First-principles data

r²SCAN+rVV10 run on wurtzite GaN co-doped with Ca (8.33% of cation sites) and Nb (4.17% of cation sites), stress-free, Ga42Ca4Nb2N48 SQS supercell, one configuration finished: mean basal-plane Born effective charge of N (⊥ c) = -2.69 e, mean Born effective charge of nitrogen parallel to the c axis = -2.82 e